crystal	space group	functional	abs(m$_{spin}$) on Pu (SOC) [μ_B]	total spin magnetization with SOC [μB per formula unit]
KNa2PuI6	R3	r2SCAN+U	4.76	4.86